| crystal | case | method | remark | gallium-71 quadrupolar coupling C_Q [MHz] |
|---|---|---|---|---|
| In-Ga-O in the amorphous phase (In:Ga at. ratio 1:2) | Ga atom (bonded to 5 O; 3.33 Å from the defect) at interstitial H (charge -1; as H on metal; nearest metals Ga at 1.5 Å, Ga at 2.5 Å, Ga at 3.0 Å, Ga at 3.1 Å and Ga at 3.3 Å) | HSE06 on r2SCAN geometries | such values missed their lab check; a learned potential made the glass; usually not the lowest form at this charge | -20.3 |